r²SCAN+U predicts that NpWO6 (R-3) (remark: without LO-TO splitting) has an ω_max(Γ) of 943 1/cm.

PBE0 gives LuCdF5 (Cc) (remark: without LO-TO splitting) an ω_max(Γ) of 522 1/cm.